We ran PBE+D3(BJ) on the (100) face of lithium aluminum gallium oxide Li3AlGa2O6 (C2/m) (d_slab = 12.6 Å) and found that its electron affinity is 5.06 eV.

We ran DFT (PBE) on In2GaAsSb2 (Imm2) and found that its bulk modulus is 42 GPa.